Computed values

wurtzite GaN (space group #186), Li_Ga-Zn_Ga pair, spin magnetic moments of 1 and 2 μB in charge states 0 and -1, respectively, metastable in charge state -1; HISS (remark: such barriers missed their lab check, and real ones can be far lower); electron capture barrier Eb (classical, CCD, initial charge state q = 0): 0.03 eV; Marcus barrier for conduction-band electron capture by the 0 charge state: 0.03 eV; Marcus activation energy for hole capture by the defect in charge state -1: 1.09 eV